Compound	Symmetry	Case	Theory	Remark	Result
ZrCl4 adsorbed on α-cristobalite SiO2(101) with 4.9 Cl per nm²	-	coverage 0.61 per nm², intact	ωB97M-V//r2SCAN+rVV10	not checked against measurements	binding energy to the surface (negative if bound) -0.46 eV
ZrSi2	Cmcm	Mg migration by the vacancy mechanism, on Si's site, paired with a vacancy of Si, axes c < a < b, rich limits set by the pure elements or spontaneous vacancies, ignoring other compounds	r²SCAN	this method missed its lab check; diffusion in real samples may be far faster	activation energy of diffusion with equilibrium vacancies, Zr-rich 1.36 eV; activation energy of diffusion with equilibrium vacancies, Si-rich 2.15 eV
gas-phase dissociative ionization e⁻ + NbPhCl4 → NbCl4 + Ph⁺ + 2 e⁻	-	-	r2SCAN-D4//ωB97X-D3(BJ)	not checked against measurements	thermodynamic threshold energy at 0 K 10.33 eV
HCl* → Cl* + H* on Cl-precovered Mo(321) (7.2 Cl atoms/nm²)	-	slab cell with a surface area of 1.11 nm²	optB88-vdW//rev-vdW-DF2	not checked against measurements	surface reaction energy ΔE, each adsorbate in its own cell -1.93 eV
Si2N2O	Cmc21	substitutional cobalt impurity at the silicon site, charge 0, spin 5/2, about C1 symmetry, nucleus: N with 2 Si at 1.71 to 1.72 Å and 1 Co at 1.84 Å, 1.84 Å from the atom with the most spin	PBEsol on HSE06 geometries	the sign means little, as η is near 1	CQ(¹⁴N) 0.22 MHz
Al2Au	Fm-3m	lithium diffusion via vacancies, occupying the Al lattice site, associated with a missing Al atom	PBEsol on r2SCAN geometries	not checked against measurements; activation energies built on it missed their lab check	barrier to long-range 3D migration 1.07 eV; peak energy of the highest impurity–vacancy exchange step, measured from the most strongly bound impurity–vacancy pair 0.55 eV
Mg/β-Mo2N(001) (single adatom, clean surface)	-	before reaction with the surface	GGA-PBEsol	the same calculation in r2SCAN+rVV10 missed its lab check	adatom adsorption energy vs. free atom, sign chosen so that positive means bound 1.84 eV
hexafluorobutadiene adsorbed on hydroxylated wurtzite ZnO(0001), with 5.6 bridging OH per nm²	-	coverage 0.92 per nm², intact	r2SCAN+rVV10	the slab has an unscreened polarization field; a bond of the surface opens	distortion energy of the surface on adsorption 3.08 eV; molecular deformation energy on adsorption 3.71 eV; adsorbate-surface interaction energy E_int at the adsorbed geometry -9.39 eV; nonlocal dispersion contribution to the adsorption energy -0.46 eV
SiC	F-43m	Ta_Si at the C core of the 90° Shockley partial dislocation, Burgers vector 1/6⟨112⟩, line along ⟨110⟩, glide plane (111), core structure: glide set, with the double-period reconstruction, one defect per 12.3 Å of line	r²SCAN	not checked against measurements	+1/0 charge-state transition energy at the dislocation core, referenced to the bulk valence band edge 1.04 eV; 0/-1 charge-state transition energy at the dislocation core, referenced to the bulk valence band edge 1.17 eV
amorphous indium gallium oxide with an atomic In:Ga ratio of 1:5	-	Ga atom (bonded to 4 O; 2.83 Å from the defect) at interstitial H (charge -1; as a hydroxyl; nearest metals Ga at 2.3 Å, Ga at 2.6 Å, In at 2.7 Å, Ga at 2.8 Å and Ga at 3.1 Å)	r²SCAN	not checked against measurements; a learned potential made the glass; metals trap two of the electrons, and in HSE06 such forms are almost never as stable as charge +1; without the cell's charged background, about 0.2 eV higher per unit of positive charge; with the core hole its sign may differ	Ga 1s BE shift (initial state only) vs. mean Ga BE of the defect-free film 0.02 eV; initial-state ΔBE(Ga 1s) vs. the same atom without the defect -0.26 eV
monoclinic HfO2	P21/c	La on Hf's site next to S on O's site, charge -1, on the O site with 3 Hf at 2.04 to 2.14 Å, atom: O with 2 Hf at 1.97 to 2.09 Å and 1 La at 2.25 Å, 2.2 Å from the defect	HSE06 ΔSCF on r2SCAN geometries	such values missed their lab check	ΔEB(O 1s) relative to the same site in the perfect lattice -0.56 eV; O 1s core-level binding energy shift relative to the average over O sites in the perfect crystal -0.81 eV
monoclinic ZrO2	P21/c	substitutional lanthanum impurity at the zirconium site neighboring a substitutional niobium impurity at the zirconium site, charge -1, spin 1/2, about C1 symmetry, nucleus: La with 7 O at 2.27 to 2.45 Å, part of the defect, 3.37 Å from the atom with the most spin	HSE	-	∫(ρ↑ − ρ↓) dV over the atom's Voronoi cell 0.001 electrons; f-orbital spin population in the atom's PAW sphere 0.001 electrons
reaction C2H6* → 2 CH3* on Mo/Si-terminated tetragonal MoSi2(110)	-	-	rev-vdW-DF2	not checked against measurements	surface reaction energy ΔE, each adsorbate in its own cell 0.46 eV
wurtzite GaN with Be on 25% of the cation sites and Hf on 25% of the cation sites	-	stress-free, one quasi-random Ga24Be12Hf12N48 cell, uniform polarization reversal through the layered hexagonal structure	GGA-PBEsol	not checked against measurements	energy barrier to polarisation reversal, ΔEb 204.2 meV per formula unit; ΔE between final and initial polarization states, E_final − E_initial, with dopants kept on their original sites 13.9 meV per formula unit; Ps along c (ΔP/2) 108.7 μC/cm²
O substituted for the threefold N of a dangling bond backed by two Si and one Ga, near the interface of Si3N4 with the polar faces of Al0.25Ga0.75N	-	1.4 Å into a-Si3N4 from interface 1, where Si3N4 meets the metal-polar (0001) face of Al0.25Ga0.75N	r²SCAN	one site in one model; one charge is only metastable; the glass itself may hold the carrier; the defect moves or rebonds away from this site; the same calculation in HSE06 missed its lab check	(0/-1) charge transition level above the VBM of Al0.25Ga0.75N 3.50 eV
transition state of the gas-phase abstraction Ti(CH3CH(CH3)O)4 + OH → Ti(CH3CH(CH2)O)(CH3CH(CH3)O)3 + H2O	-	via the spin-doublet route	ωB97X-D3(BJ)	-	bond-breaking C···H distance 1.22 Å; Mayer bond order for the C-H bond being cleaved 0.67; length of the forming O–H bond 1.31 Å; Mayer bond order of the incipient O···H bond 0.39
Si-O hydrolysis step in acidic wet etching of SiO2 (modeled by the SiF3-OSiH3 cluster) with aqueous H3O⁺	-	1 additional explicit water molecule(s), etchant 1 mol/L, associative pathway	DLPNO-CCSD(T)/CBS//B3LYP-D4 plus ωB97M-V/SMD solvation	this method missed its lab check; the change with temperature is unreliable; with so few waters the barrier may be far off	log10 k (Eyring, per bond, k in s⁻¹, 80 °C, 1 M etchant) -4.8; log10 k (Eyring, per bond, k in s⁻¹, 160 °C, 1 M etchant) -3.2
reaction Al(N(CH3)2)2(iPr-amd)* → Al(N(CH3)2)2* + iPr-amd* on Al-terminated Ni2Al3(10-11)	-	iPr-amd: N,N'-diisopropylacetamidinate	rev-vdW-DF2	-	d(Al–N) at the transition state for the bond being cleaved 2.64 Å; imaginary frequency of the transition state (magnitude, rigid slab) 79 cm^-1; net adsorbate charge at the transition state from Bader analysis -1.61 e; ZPVE correction to the forward barrier height -0.05 eV
reaction AlH(N(CH3)2)* → Al(N(CH3)2)* + H* on Al/Cu-terminated η2-CuAl(001) (axes b < c < a)	-	-	harmonic transition-state theory on r2SCAN+rVV10//rev-vdW-DF2	the same calculation in rev-vdW-DF2 missed its lab check on barriers	decadic logarithm of the forward rate coefficient in s⁻¹ at 200 °C 4.6; decadic logarithm of the forward rate coefficient in s⁻¹ at 300 °C 6.1; decadic logarithm of the forward rate coefficient in s⁻¹ at 400 °C 7.1; log10 of the reverse rate constant in s⁻¹ at 300 °C, per site at unit coverages 8.6
vacancy-compensated Mg-doped Pca2₁ Hf0.75Zr0.25O2, Mg on 6.25% of cation sites and vacancies on 3.12% of O sites	-	stress-free, Hf23Zr7Mg2O62 SQS supercell, one configuration	GGA-PBEsol	not checked against measurements	mean optical dielectric constant 5.06
reaction chd* → cyclo[CH2CHCHCHCHCH]* + H* on Ir(111) precovered with 1.9 (MeCp) per nm²	-	1.61 nm² cell, chd: 1,3-cyclohexadiene	optB88-vdW//rev-vdW-DF2	the same calculation in rev-vdW-DF2 missed its lab check on clean surfaces' barriers; the clean surface's cell may differ in width	transition-state energy relative to that on the clean surface, both referenced to the gas phase 0.48 eV
AlN	-	substitutional lithium impurity at the aluminum site neighboring a substitutional sulfur impurity at the nitrogen site, charge +2, spin 3/2, about C3v symmetry, nucleus: Al with 4 N at 1.87 to 1.89 Å, 1.89 Å from the atom with the most spin, mean of 6 alike	HSE	the ground state is unsure; the isotropic part lacks core polarization	aluminum-27 A-tensor principal value closest to zero -8.63 MHz; intermediate-magnitude principal component of A(²⁷Al) -9.46 MHz; largest-magnitude principal value of the ²⁷Al hyperfine tensor -9.56 MHz
oxygen interstitial near the heterointerface of an amorphous ZrO2 film on amorphous Al2O3	-	at a depth of 1.5 Å in amorphous Al2O3 from interface 1, first shell of 1 Al + 3 Zr for defect charge +2 and 3 Al + 1 Zr for -2	HSE	one site in one model; includes a wider rearrangement of the stack; not converged with the cell's size; this method missed its lab check	thermodynamic charge-state transition energy (0/-2) measured from the valence band top of amorphous ZrO2 1.52 eV; thermodynamic transition level (0/-2), energy below the conduction band minimum of amorphous ZrO2 3.55 eV; thermodynamic charge-state transition energy (0/-2) measured from the valence band top of amorphous Al2O3 1.51 eV; thermodynamic transition level (0/-2), energy below the conduction band minimum of amorphous Al2O3 3.92 eV
orthorhombic Pbca (antipolar) Hf0.5Zr0.5O2 doped with Sr at a 3.12% cation-site fraction and O-deficient through 1.56% compensating and 1.56% uncompensated O-site vacancies	-	stress-free, Zr16Hf15SrO62 SQS supercell, one configuration	r2SCAN+rVV10	-	effective coordination number of Sr 6.5; d_mean(Sr), bond length 2.476 Å; effective coordination number of Hf 6.6; d_mean(Hf), bond length 2.125 Å; effective coordination number of Zr 6.5; d_mean(Zr), bond length 2.144 Å